First-principles data

Crystal	System	Theory	Remark	log10 of the pseudo-first-order Eyring rate constant per bond in s⁻¹ at 80 °C and 1 mol/L etchant
MoO2(OH)-NHMoO2OH + OH⁻ reaction in water (Mo–N cleavage, cluster model of an oxidized Mo nitride surface)	hydrolytic pathway, 1 M etchant, 3 added explicit waters	r2SCAN-D4/SMD//B3LYP-D4	this method missed its lab check; the change with temperature is unreliable; the metal has fewer neighbors than in many solids, so may react far more easily than its film; the metal may hold too few waters; ωB97M-V's barriers on metals are below measured ones; forms with a further bridge, which can be much lower, were left out	12.7